reidite (ZrSiO4) (I41/a), (001) surface, 8.0 Å film by HSE06@PBE -> calculated band gap 6.08 eV; vs experiment: bulk ZrSiO4 (body-centred tetragonal, I41/amd): band gap = 6.5 eV (approximate experimental value)